Calculated properties

Measurements on unstrained BN (hexagonal, P63/mmc) find a band gap of 5.8 eV (direct).
Task: estimate the hybrid DFT (HSE06) result for h-boron nitride (P6₃/mmc) (+0.5% axial strain in the [112̄0] direction).
Answer: calculated band gap 5.47 eV

Q: What does optB88-vdW give for ordered Mg₀.₅Zn₀.₅MoN₂ (P3̄m1)?
A: The electron effective mass is 0.71 m_e.

Measurements on TiN (face-centred cubic, Fm-3m) find a resistivity of 21.7 μΩ cm.
Q: What does DFT (r2SCAN) give for titanium nitride (R3m) (remark: doubtful)?
A: The resistivity at 300 K is 49.7 μΩ cm.

Task: estimate the SevenNet-l3i5 (machine-learned potential) result for CaIr2SiGe (I4mm).
Answer: shear modulus (Hill average) 50.05 GPa, Young's modulus (Hill average) 132.4 GPa, elastic constant C11 221.8 GPa, elastic constant C12 110.1 GPa, elastic constant C13 81.37 GPa and elastic constant C33 157.7 GPa